transition-state theory with Eckart tunneling on PBE0-D3(BJ)//ωB97X-D3(BJ) predicts that the reaction of SiH2I2 with CH3OH to form SiHI2OCH3 and H2 in the gas phase (remark: the same calculation in ωB97M-V missed its lab check on rates) has a log₁₀ of the rate coefficient in cm³ molecule⁻¹ s⁻¹ at 100 °C in the high-pressure limit of -28.9, a log₁₀ of the rate coefficient in cm³ molecule⁻¹ s⁻¹ at 200 °C in the high-pressure limit of -25.9, a log₁₀ of the rate coefficient in cm³ molecule⁻¹ s⁻¹ at 300 °C in the high-pressure limit of -23.9 and a log₁₀ of the rate coefficient in cm³ molecule⁻¹ s⁻¹ at 400 °C in the high-pressure limit of -22.5.

transition-state theory with Eckart tunneling on PW6B95-D3(BJ)//ωB97X-D3(BJ) predicts that the gas-phase formation of SiH3SiH2I and HI from SiH2I2 and SiH4 by silylation (remark: not checked against measurements) has a log₁₀ of the rate coefficient in cm³ molecule⁻¹ s⁻¹ at 100 °C in the high-pressure limit of -39.2, a log₁₀ of the rate coefficient in cm³ molecule⁻¹ s⁻¹ at 200 °C in the high-pressure limit of -33.6, a log₁₀ of the rate coefficient in cm³ molecule⁻¹ s⁻¹ at 300 °C in the high-pressure limit of -29.8 and a log₁₀ of the rate coefficient in cm³ molecule⁻¹ s⁻¹ at 400 °C in the high-pressure limit of -27.2.

transition-state theory with Eckart tunneling on PBE0-D3(BJ)//ωB97X-D3(BJ) predicts that the gas-phase abstraction Ti(N(CH3)2)3Cp + H → Ti(CH3NCH2)(N(CH3)2)2Cp + H2 (remark: not checked against measurements) has a log₁₀ of the rate coefficient in cm³ molecule⁻¹ s⁻¹ at 100 °C in the high-pressure limit of -10.6, a log₁₀ of the rate coefficient in cm³ molecule⁻¹ s⁻¹ at 200 °C in the high-pressure limit of -10.7, a log₁₀ of the rate coefficient in cm³ molecule⁻¹ s⁻¹ at 300 °C in the high-pressure limit of -10.7 and a log₁₀ of the rate coefficient in cm³ molecule⁻¹ s⁻¹ at 400 °C in the high-pressure limit of -10.7.

transition-state theory with Eckart tunneling on ωB97M-V//ωB97X-D3(BJ) gives the gas-phase reaction WCl5 + SiH(OSiH3)3 → W(Si(OSiH3)3)Cl4 + HCl (second reactant: a molecular model of a hydride; surface modeled: silica) (remark: not checked against measurements; another of the model's groups binds in the highest saddle, which may lie too low; strong spin-orbit coupling is left out) a log₁₀ of the rate coefficient in cm³ molecule⁻¹ s⁻¹ at 100 °C in the high-pressure limit of -29.2, a log₁₀ of the rate coefficient in cm³ molecule⁻¹ s⁻¹ at 200 °C in the high-pressure limit of -26.3, a log₁₀ of the rate coefficient in cm³ molecule⁻¹ s⁻¹ at 300 °C in the high-pressure limit of -24.3 and a log₁₀ of the rate coefficient in cm³ molecule⁻¹ s⁻¹ at 400 °C in the high-pressure limit of -22.9.

transition-state theory with Eckart tunneling on ωB97M-V//ωB97X-D3(BJ) (ωB97X-V for some structures) predicts that the gas-phase oxidative addition Ru(PhEt) + NH3 → RuH(PhEt)(NH2) (PhEt: ethylbenzene) (remark: this method missed its lab check on rates; needs a change of spin, so may be far slower; may be far slower at low pressure) has a log10 of the HPL rate coefficient (cm³ molecule⁻¹ s⁻¹) on the triplet PES at 100 °C of -15.6, a log10 of the HPL rate coefficient (cm³ molecule⁻¹ s⁻¹) on the triplet PES at 200 °C of -15.1, a log10 of the HPL rate coefficient (cm³ molecule⁻¹ s⁻¹) on the triplet PES at 300 °C of -14.7 and a log10 of the HPL rate coefficient (cm³ molecule⁻¹ s⁻¹) on the triplet PES at 400 °C of -14.4.

transition-state theory with Eckart tunneling on ωB97M-V//ωB97X-D3(BJ) predicts that the gas-phase oxidative addition WCp2 + HCl → WHCp2Cl (remark: this method missed its lab check on rates; needs a change of spin, so may be far slower; overstated, as the saddle lies below the reactants; may be far slower at low pressure; strong spin-orbit coupling is left out) has a log10 of the HPL rate coefficient (cm³ molecule⁻¹ s⁻¹) on the triplet PES at 100 °C of -12.3, a log10 of the HPL rate coefficient (cm³ molecule⁻¹ s⁻¹) on the triplet PES at 200 °C of -12.5, a log10 of the HPL rate coefficient (cm³ molecule⁻¹ s⁻¹) on the triplet PES at 300 °C of -12.6 and a log10 of the HPL rate coefficient (cm³ molecule⁻¹ s⁻¹) on the triplet PES at 400 °C of -12.6.

transition-state theory with Eckart tunneling on PW6B95-D3(BJ)//ωB97X-D3(BJ) gives the gas-phase protolysis Ru(EtCp)2 + CH3OH → Ru(CH3O)(EtCp) + EtCpH (EtCpH: 1-ethylcyclopentadiene) (remark: the same calculation in ωB97M-V missed its lab check on rates) a log₁₀ of the rate coefficient in cm³ molecule⁻¹ s⁻¹ at 100 °C in the high-pressure limit of -43.0, a log₁₀ of the rate coefficient in cm³ molecule⁻¹ s⁻¹ at 200 °C in the high-pressure limit of -36.3, a log₁₀ of the rate coefficient in cm³ molecule⁻¹ s⁻¹ at 300 °C in the high-pressure limit of -32.4 and a log₁₀ of the rate coefficient in cm³ molecule⁻¹ s⁻¹ at 400 °C in the high-pressure limit of -29.7.

transition-state theory with Eckart tunneling on PW6B95-D3(BJ)//ωB97X-D3(BJ) gives the reaction of Ga(C2H5)3 with HI to form Ga(C2H5)2I and C2H6 in the gas phase (remark: the same calculation in ωB97M-V missed its lab check on rates) a log₁₀ of the rate coefficient in cm³ molecule⁻¹ s⁻¹ at 100 °C in the high-pressure limit of -14.4, a log₁₀ of the rate coefficient in cm³ molecule⁻¹ s⁻¹ at 200 °C in the high-pressure limit of -14.2, a log₁₀ of the rate coefficient in cm³ molecule⁻¹ s⁻¹ at 300 °C in the high-pressure limit of -14.1 and a log₁₀ of the rate coefficient in cm³ molecule⁻¹ s⁻¹ at 400 °C in the high-pressure limit of -13.9.

transition-state theory with Eckart tunneling on PW6B95-D3(BJ)//ωB97X-D3(BJ) predicts that the gas-phase reaction HfCp2Cl2 + C6H5OH → Hf(OC6H5)Cp2Cl + HCl (second reactant: a molecular model of a phenolic hydroxyl; surface modeled: an oxidised carbon mask, or a resist) (remark: not checked against measurements) has a log₁₀ of the rate coefficient in cm³ molecule⁻¹ s⁻¹ at 100 °C in the high-pressure limit of -19.6, a log₁₀ of the rate coefficient in cm³ molecule⁻¹ s⁻¹ at 200 °C in the high-pressure limit of -19.0, a log₁₀ of the rate coefficient in cm³ molecule⁻¹ s⁻¹ at 300 °C in the high-pressure limit of -18.6 and a log₁₀ of the rate coefficient in cm³ molecule⁻¹ s⁻¹ at 400 °C in the high-pressure limit of -18.3.

transition-state theory with Eckart tunneling on r2SCAN-D4//ωB97X-D3(BJ) gives the gas-phase reaction MoCl5 + Si(NH2)(OSiH3)3 → Mo(NH2)Cl4 + SiCl(OSiH3)3 (second reactant: a molecular model of an amino group on oxide; surface modeled: silicon oxynitride) (remark: not checked against measurements; overstated, as the saddle lies below the reactants) a log₁₀ of the rate coefficient in cm³ molecule⁻¹ s⁻¹ at 100 °C in the high-pressure limit of -19.3, a log₁₀ of the rate coefficient in cm³ molecule⁻¹ s⁻¹ at 200 °C in the high-pressure limit of -18.9, a log₁₀ of the rate coefficient in cm³ molecule⁻¹ s⁻¹ at 300 °C in the high-pressure limit of -18.6 and a log₁₀ of the rate coefficient in cm³ molecule⁻¹ s⁻¹ at 400 °C in the high-pressure limit of -18.4.

transition-state theory with Eckart tunneling on CCSD(T)//ωB97X-D3(BJ) gives the ligand redistribution TiCl4(g) + SiH2I2(g) → TiCl3I(g) + SiH2ClI(g) (remark: not checked against measurements; its basis overbinds saddles with such heavy atoms, so the barrier is probably too low) a log₁₀ of the rate coefficient in cm³ molecule⁻¹ s⁻¹ at 100 °C in the high-pressure limit of -29.1, a log₁₀ of the rate coefficient in cm³ molecule⁻¹ s⁻¹ at 200 °C in the high-pressure limit of -26.1, a log₁₀ of the rate coefficient in cm³ molecule⁻¹ s⁻¹ at 300 °C in the high-pressure limit of -24.1 and a log₁₀ of the rate coefficient in cm³ molecule⁻¹ s⁻¹ at 400 °C in the high-pressure limit of -22.7.

transition-state theory with Eckart tunneling on ωB97M-V//ωB97X-D3(BJ) gives the gas-phase reaction Hf(MeCp)2(CH3)2 + HOSiH2OSiH2OH → Hf(OSiH2OSiH2OH)(MeCp)2(CH3) + CH4 (second reactant: a molecular model of a pair of neighbouring silanols; surface modeled: silica) (remark: not checked against measurements; a proton relay through the neighboring OH wasn't searched, and can be far lower; overstated, as the saddle lies below the reactants) a log₁₀ of the rate coefficient in cm³ molecule⁻¹ s⁻¹ at 100 °C in the high-pressure limit of -17.9, a log₁₀ of the rate coefficient in cm³ molecule⁻¹ s⁻¹ at 200 °C in the high-pressure limit of -17.9, a log₁₀ of the rate coefficient in cm³ molecule⁻¹ s⁻¹ at 300 °C in the high-pressure limit of -17.9 and a log₁₀ of the rate coefficient in cm³ molecule⁻¹ s⁻¹ at 400 °C in the high-pressure limit of -17.9.

transition-state theory with Eckart tunneling on PBE0-D3(BJ)//ωB97X-D3(BJ) predicts that the ligand redistribution AlCl3(g) + Si2H6(g) → AlHCl2(g) + SiH3SiH2Cl(g) (remark: not checked against measurements) has a log₁₀ of the rate coefficient in cm³ molecule⁻¹ s⁻¹ at 100 °C in the high-pressure limit of -21.5, a log₁₀ of the rate coefficient in cm³ molecule⁻¹ s⁻¹ at 200 °C in the high-pressure limit of -20.0, a log₁₀ of the rate coefficient in cm³ molecule⁻¹ s⁻¹ at 300 °C in the high-pressure limit of -18.9 and a log₁₀ of the rate coefficient in cm³ molecule⁻¹ s⁻¹ at 400 °C in the high-pressure limit of -18.2.

transition-state theory with Eckart tunneling on PBE0-D3(BJ)//ωB97X-D3(BJ) (ωB97X-V for some structures) gives the gas-phase oxidative addition MoCp(CO)(NO) + H2O → MoHCp(OH)(CO)(NO) (remark: the same calculation in ωB97M-V missed its lab check on rates; may be far slower at low pressure) a log₁₀ of the rate coefficient in cm³ molecule⁻¹ s⁻¹ at 100 °C in the high-pressure limit of -13.7, a log₁₀ of the rate coefficient in cm³ molecule⁻¹ s⁻¹ at 200 °C in the high-pressure limit of -13.7, a log₁₀ of the rate coefficient in cm³ molecule⁻¹ s⁻¹ at 300 °C in the high-pressure limit of -13.6 and a log₁₀ of the rate coefficient in cm³ molecule⁻¹ s⁻¹ at 400 °C in the high-pressure limit of -13.6.

transition-state theory with Eckart tunneling on CCSD(T)//ωB97X-D3(BJ) gives the reaction of SiH(CH3)3 with HCl to form SiCl(CH3)3 and H2 in the gas phase (remark: the same calculation in ωB97M-V missed its lab check on rates) a log₁₀ of the rate coefficient in cm³ molecule⁻¹ s⁻¹ at 100 °C in the high-pressure limit of -32.4, a log₁₀ of the rate coefficient in cm³ molecule⁻¹ s⁻¹ at 200 °C in the high-pressure limit of -28.3, a log₁₀ of the rate coefficient in cm³ molecule⁻¹ s⁻¹ at 300 °C in the high-pressure limit of -25.6 and a log₁₀ of the rate coefficient in cm³ molecule⁻¹ s⁻¹ at 400 °C in the high-pressure limit of -23.6.

transition-state theory with Eckart tunneling on PBE0-D3(BJ)//ωB97X-D3(BJ) gives the abstraction reaction SiH4 + H → SiH3 + H2 in the gas phase a log₁₀ of the rate coefficient in cm³ molecule⁻¹ s⁻¹ at 100 °C in the high-pressure limit of -10.3, a log₁₀ of the rate coefficient in cm³ molecule⁻¹ s⁻¹ at 200 °C in the high-pressure limit of -10.2, a log₁₀ of the rate coefficient in cm³ molecule⁻¹ s⁻¹ at 300 °C in the high-pressure limit of -10.1 and a log₁₀ of the rate coefficient in cm³ molecule⁻¹ s⁻¹ at 400 °C in the high-pressure limit of -10.0.

transition-state theory with Eckart tunneling on ωB97M-V//ωB97X-D3(BJ) gives the gas-phase reaction Hf(N(CH3)2)3Cp + cyclo[NHSiH2NHSiH2] → Hf(cyclo[NSiH2NHSiH2])(N(CH3)2)3 + CpH (second reactant: a molecular model of a silazane ring of two Si; surface modeled: silicon nitride) (remark: not checked against measurements; a structure keeps a stray imaginary mode) a log₁₀ of the rate coefficient in cm³ molecule⁻¹ s⁻¹ at 100 °C in the high-pressure limit of -30.2, a log₁₀ of the rate coefficient in cm³ molecule⁻¹ s⁻¹ at 200 °C in the high-pressure limit of -27.3, a log₁₀ of the rate coefficient in cm³ molecule⁻¹ s⁻¹ at 300 °C in the high-pressure limit of -25.3 and a log₁₀ of the rate coefficient in cm³ molecule⁻¹ s⁻¹ at 400 °C in the high-pressure limit of -23.9.

transition-state theory with Eckart tunneling on ωB97M-V//ωB97X-D3(BJ) predicts that the gas-phase formation of CH3N(CH3)SiH2SiCl3 and H2 from SiH3N(CH3)2 and SiHCl3 by silylation (remark: not checked against measurements) has a log₁₀ of the rate coefficient in cm³ molecule⁻¹ s⁻¹ at 100 °C in the high-pressure limit of -45.7, a log₁₀ of the rate coefficient in cm³ molecule⁻¹ s⁻¹ at 200 °C in the high-pressure limit of -39.3, a log₁₀ of the rate coefficient in cm³ molecule⁻¹ s⁻¹ at 300 °C in the high-pressure limit of -35.2 and a log₁₀ of the rate coefficient in cm³ molecule⁻¹ s⁻¹ at 400 °C in the high-pressure limit of -32.2.

transition-state theory with Eckart tunneling on ωB97M-V//ωB97X-D3(BJ) gives BBr3 + SiCl2 → BBr2SiBrCl2 (insertion, gas phase) (remark: this method missed its lab check on rates; overstated, as the saddle lies below the reactants; may be far slower at low pressure) a log₁₀ of the rate coefficient in cm³ molecule⁻¹ s⁻¹ at 100 °C in the high-pressure limit of -14.3, a log₁₀ of the rate coefficient in cm³ molecule⁻¹ s⁻¹ at 200 °C in the high-pressure limit of -14.3, a log₁₀ of the rate coefficient in cm³ molecule⁻¹ s⁻¹ at 300 °C in the high-pressure limit of -14.4 and a log₁₀ of the rate coefficient in cm³ molecule⁻¹ s⁻¹ at 400 °C in the high-pressure limit of -14.4.

transition-state theory with Eckart tunneling on r2SCAN-D4//ωB97X-D3(BJ) gives the gas-phase silylation AlH(CH3)2 + Si2Cl6 → Al(SiCl3)(CH3)2 + SiHCl3 (remark: not checked against measurements; a far lower saddle may exist) a log₁₀ of the rate coefficient in cm³ molecule⁻¹ s⁻¹ at 100 °C in the high-pressure limit of -22.8, a log₁₀ of the rate coefficient in cm³ molecule⁻¹ s⁻¹ at 200 °C in the high-pressure limit of -21.2, a log₁₀ of the rate coefficient in cm³ molecule⁻¹ s⁻¹ at 300 °C in the high-pressure limit of -20.1 and a log₁₀ of the rate coefficient in cm³ molecule⁻¹ s⁻¹ at 400 °C in the high-pressure limit of -19.3.

transition-state theory with Eckart tunneling on PBE0-D3(BJ)//ωB97X-D3(BJ) predicts that the gas-phase silylation Ti(N(CH3)2)3Cp + SiH4 → Ti(N(CH3)2)3(SiH3) + CpH (remark: not checked against measurements) has a log₁₀ of the rate coefficient in cm³ molecule⁻¹ s⁻¹ at 100 °C in the high-pressure limit of -43.4, a log₁₀ of the rate coefficient in cm³ molecule⁻¹ s⁻¹ at 200 °C in the high-pressure limit of -37.2, a log₁₀ of the rate coefficient in cm³ molecule⁻¹ s⁻¹ at 300 °C in the high-pressure limit of -33.0 and a log₁₀ of the rate coefficient in cm³ molecule⁻¹ s⁻¹ at 400 °C in the high-pressure limit of -30.1.

transition-state theory with Eckart tunneling on ωB97M-V//ωB97X-D3(BJ) predicts that the reaction of WO2Cl2 with HCOOH to form WO2(HCOO)Cl and HCl in the gas phase (remark: this method missed its lab check on rates; a lower saddle may exist) has a log₁₀ of the rate coefficient in cm³ molecule⁻¹ s⁻¹ at 100 °C in the high-pressure limit of -18.4, a log₁₀ of the rate coefficient in cm³ molecule⁻¹ s⁻¹ at 200 °C in the high-pressure limit of -17.5, a log₁₀ of the rate coefficient in cm³ molecule⁻¹ s⁻¹ at 300 °C in the high-pressure limit of -16.9 and a log₁₀ of the rate coefficient in cm³ molecule⁻¹ s⁻¹ at 400 °C in the high-pressure limit of -16.4.

transition-state theory with Eckart tunneling on PW6B95-D3(BJ)//ωB97X-D3(BJ) gives the gas-phase silylation WH2Cp2 + SiH4 → WH(SiH3)Cp2 + H2 (remark: not checked against measurements) a log₁₀ of the rate coefficient in cm³ molecule⁻¹ s⁻¹ at 100 °C in the high-pressure limit of -40.6, a log₁₀ of the rate coefficient in cm³ molecule⁻¹ s⁻¹ at 200 °C in the high-pressure limit of -35.0, a log₁₀ of the rate coefficient in cm³ molecule⁻¹ s⁻¹ at 300 °C in the high-pressure limit of -31.3 and a log₁₀ of the rate coefficient in cm³ molecule⁻¹ s⁻¹ at 400 °C in the high-pressure limit of -28.6.

transition-state theory with Eckart tunneling on PBE0-D3(BJ)//ωB97X-D3(BJ) predicts that the gas-phase reaction of Ru(CH2CHCH2)2 with H2 giving the oxidative-addition product RuH2(CH2CHCH2)2 (remark: the same calculation in ωB97M-V missed its lab check on rates; in ωB97M-V at 300 °C it's limited by collisions, so only an upper bound; overstated, as the saddle lies below the reactants; may be far slower at low pressure) has a log₁₀ of the rate coefficient in cm³ molecule⁻¹ s⁻¹ at 100 °C in the high-pressure limit of -8.8, a log₁₀ of the rate coefficient in cm³ molecule⁻¹ s⁻¹ at 200 °C in the high-pressure limit of -8.8, a log₁₀ of the rate coefficient in cm³ molecule⁻¹ s⁻¹ at 300 °C in the high-pressure limit of -8.7 and a log₁₀ of the rate coefficient in cm³ molecule⁻¹ s⁻¹ at 400 °C in the high-pressure limit of -8.7.

transition-state theory with Eckart tunneling on PW6B95-D3(BJ)//ωB97X-D3(BJ) predicts that the ligand redistribution MoO2Br2(g) + Zn(C2H5)2(g) → MoO2(C2H5)Br(g) + Zn(C2H5)Br(g) (remark: not checked against measurements) has a log₁₀ of the rate coefficient in cm³ molecule⁻¹ s⁻¹ at 100 °C in the high-pressure limit of -15.9, a log₁₀ of the rate coefficient in cm³ molecule⁻¹ s⁻¹ at 200 °C in the high-pressure limit of -15.9, a log₁₀ of the rate coefficient in cm³ molecule⁻¹ s⁻¹ at 300 °C in the high-pressure limit of -15.9 and a log₁₀ of the rate coefficient in cm³ molecule⁻¹ s⁻¹ at 400 °C in the high-pressure limit of -15.9.

transition-state theory with Eckart tunneling on PW6B95-D3(BJ)//ωB97X-D3(BJ) gives the gas-phase ligand exchange Zn(CH3)2 + SiH3N(CH3)2 → Zn(N(CH3)2)(CH3) + SiH3CH3 (remark: not checked against measurements) a log₁₀ of the rate coefficient in cm³ molecule⁻¹ s⁻¹ at 100 °C in the high-pressure limit of -26.6, a log₁₀ of the rate coefficient in cm³ molecule⁻¹ s⁻¹ at 200 °C in the high-pressure limit of -24.2, a log₁₀ of the rate coefficient in cm³ molecule⁻¹ s⁻¹ at 300 °C in the high-pressure limit of -22.6 and a log₁₀ of the rate coefficient in cm³ molecule⁻¹ s⁻¹ at 400 °C in the high-pressure limit of -21.4.

transition-state theory with Eckart tunneling on PW6B95-D3(BJ)//ωB97X-D3(BJ) predicts that the gas-phase formation of Ga(SiCl3)(CH3)2 and CH4 from Ga(CH3)3 and SiHCl3 by silylation (remark: not checked against measurements) has a log₁₀ of the rate coefficient in cm³ molecule⁻¹ s⁻¹ at 100 °C in the high-pressure limit of -31.4, a log₁₀ of the rate coefficient in cm³ molecule⁻¹ s⁻¹ at 200 °C in the high-pressure limit of -28.0, a log₁₀ of the rate coefficient in cm³ molecule⁻¹ s⁻¹ at 300 °C in the high-pressure limit of -25.6 and a log₁₀ of the rate coefficient in cm³ molecule⁻¹ s⁻¹ at 400 °C in the high-pressure limit of -23.9.

transition-state theory with Eckart tunneling on PW6B95-D3(BJ)//ωB97X-D3(BJ) gives the gas-phase reaction Si(OCH3)3(CH2CH2CH3) + Si(CH3)(OSiH3)3 → Si(CH3)(OCH3)2(CH2CH2CH3) + Si(OCH3)(OSiH3)3 (second reactant: a molecular model of a methyl; surface modeled: a low-k organosilicate) (remark: not checked against measurements) a log₁₀ of the rate coefficient in cm³ molecule⁻¹ s⁻¹ at 100 °C in the high-pressure limit of -47.0, a log₁₀ of the rate coefficient in cm³ molecule⁻¹ s⁻¹ at 200 °C in the high-pressure limit of -41.0, a log₁₀ of the rate coefficient in cm³ molecule⁻¹ s⁻¹ at 300 °C in the high-pressure limit of -37.0 and a log₁₀ of the rate coefficient in cm³ molecule⁻¹ s⁻¹ at 400 °C in the high-pressure limit of -34.2.

transition-state theory with Eckart tunneling on r2SCAN-D4//ωB97X-D3(BJ) predicts that the ligand redistribution GeCl4(g) + SiH2Cl2(g) → GeHCl3(g) + SiHCl3(g) (remark: not checked against measurements) has a log₁₀ of the rate coefficient in cm³ molecule⁻¹ s⁻¹ at 100 °C in the high-pressure limit of -36.1, a log₁₀ of the rate coefficient in cm³ molecule⁻¹ s⁻¹ at 200 °C in the high-pressure limit of -31.6, a log₁₀ of the rate coefficient in cm³ molecule⁻¹ s⁻¹ at 300 °C in the high-pressure limit of -28.7 and a log₁₀ of the rate coefficient in cm³ molecule⁻¹ s⁻¹ at 400 °C in the high-pressure limit of -26.7.

transition-state theory with Eckart tunneling on PBE0-D3(BJ)//ωB97X-D3(BJ) predicts that the ligand redistribution TaF5(g) + SiH(CH3)3(g) → TaHF4(g) + SiF(CH3)3(g) (remark: not checked against measurements) has a log₁₀ of the rate coefficient in cm³ molecule⁻¹ s⁻¹ at 100 °C in the high-pressure limit of -21.4, a log₁₀ of the rate coefficient in cm³ molecule⁻¹ s⁻¹ at 200 °C in the high-pressure limit of -20.0, a log₁₀ of the rate coefficient in cm³ molecule⁻¹ s⁻¹ at 300 °C in the high-pressure limit of -19.0 and a log₁₀ of the rate coefficient in cm³ molecule⁻¹ s⁻¹ at 400 °C in the high-pressure limit of -18.3.

transition-state theory with Eckart tunneling on PW6B95-D3(BJ)//ωB97X-D3(BJ) gives the gas-phase abstraction Ru(CH2CHCHCH2)(PhEt) + Cl → Ru(cyclo[C(CHCH3)CHCHCHCHCH])(CH2CHCHCH2) + HCl (PhEt: ethylbenzene) (remark: not checked against measurements; in ωB97M-V at 300 °C it's limited by collisions, so only an upper bound; overstated, as the saddle lies below the reactants; the pair may be trapped as a complex) a log₁₀ of the rate coefficient in cm³ molecule⁻¹ s⁻¹ at 100 °C in the high-pressure limit of -9.4, a log₁₀ of the rate coefficient in cm³ molecule⁻¹ s⁻¹ at 200 °C in the high-pressure limit of -9.4, a log₁₀ of the rate coefficient in cm³ molecule⁻¹ s⁻¹ at 300 °C in the high-pressure limit of -9.3 and a log₁₀ of the rate coefficient in cm³ molecule⁻¹ s⁻¹ at 400 °C in the high-pressure limit of -9.3.

transition-state theory with Eckart tunneling on r2SCAN-D4//ωB97X-D3(BJ) predicts that the gas-phase silylation Al(CH3)2Cl + SiH4 → Al(SiH3)(CH3)Cl + CH4 (remark: not checked against measurements) has a log₁₀ of the rate coefficient in cm³ molecule⁻¹ s⁻¹ at 100 °C in the high-pressure limit of -28.9, a log₁₀ of the rate coefficient in cm³ molecule⁻¹ s⁻¹ at 200 °C in the high-pressure limit of -25.6, a log₁₀ of the rate coefficient in cm³ molecule⁻¹ s⁻¹ at 300 °C in the high-pressure limit of -23.4 and a log₁₀ of the rate coefficient in cm³ molecule⁻¹ s⁻¹ at 400 °C in the high-pressure limit of -21.7.